Simulation summary

Compound & Symmetry & Method & Net moment [μB per atom] \\
\hline
lead bismuth oxide (PbBi$_{2}$O$_{4}$) & #166 & optB86b-vdW & 0.00 \\